First-principles data

monoclinic HfO2 (P21/c, no. 14), pair made of an interstitial copper atom and indium replacing hafnium
functional: HSE
metastable (0/−1) defect level above the top of the valence band: 5.25 eV
metastable (0/−1) defect level below the bottom of the conduction band: 0.43 eV

alpha-Al2O3, silicon replacing aluminum
functional: r²SCAN
metastable (+1/0) defect level above the top of the valence band: 6.78 eV
metastable (0/−1) defect level above the top of the valence band: 5.79 eV